Cu3Au-type HfIr3(110) on rhombohedral NaScO2(10-14), fit 2 / r2SCAN+rVV10 / shortest interatomic distance across the interface 2.17 Å / interface dipole potential 2.15 eV
TaN(11-20) [P-6m2] on cubic BaTe(100) / r2SCAN+rVV10 / shortest interatomic distance across the interface 2.71 Å / interface dipole potential 1.56 eV
tetragonal NbP(101) on rhombohedral Ba3As2O8(0001) / r2SCAN+rVV10 / shortest interatomic distance across the interface 3.37 Å / interface dipole potential 0.951 eV
body-centered cubic K(100) on NaCl-type KH(100) / r2SCAN+rVV10 / shortest interatomic distance across the interface 3.11 Å / interface dipole potential 1.01 eV
cubic ScAl3(100) on tetragonal MgH2(100) / r2SCAN+rVV10 / shortest interatomic distance across the interface 1.83 Å / interface dipole potential -0.123 eV
monoclinic CuAl(001) on cubic ThO2(111) / r2SCAN+rVV10 / shortest interatomic distance across the interface 1.86 Å / interface dipole potential 1.49 eV
cubic Si(111) on monoclinic NiPS3(001) / r2SCAN+rVV10 / shortest interatomic distance across the interface 2.29 Å
body-centered cubic Nb(110) on cubic LaN(100), fit 2 / r2SCAN+rVV10 / shortest interatomic distance across the interface 2.02 Å / interface dipole potential 2.49 eV
Fm-3m NdS(100) on R-3m NaYS2(10-14) / r2SCAN+rVV10 / shortest interatomic distance across the interface 2.75 Å / interface dipole potential -0.304 eV
cubic ZrC(100) on α-Li2O(111) / r2SCAN+rVV10 / shortest interatomic distance across the interface 2.18 Å / interface dipole potential 1.58 eV
orthorhombic Pd7Se4(100) on rhombohedral GeSb2Te4(0001) / r2SCAN+rVV10 / shortest interatomic distance across the interface 2.56 Å / interface dipole potential 0.289 eV
tetragonal TlInSe2(110) on cubic Si(111) / r2SCAN+rVV10 / shortest interatomic distance across the interface 2.50 Å
hexagonal YB2(11-20) on cubic ZnAl2O4(110) / r2SCAN+rVV10 / shortest interatomic distance across the interface 1.48 Å / interface dipole potential -1.11 eV
monoclinic V2O5(001) on cubic C(110) / r2SCAN+rVV10 / shortest interatomic distance across the interface 1.39 Å
tetragonal Mo3B2(100) on monoclinic MgV2O6(001) / r2SCAN+rVV10 / shortest interatomic distance across the interface 1.95 Å / interface dipole potential -0.202 eV
tetragonal ZrH2(101) on orthorhombic Ba3P4(010) / r2SCAN+rVV10 / shortest interatomic distance across the interface 2.25 Å / interface dipole potential 1.34 eV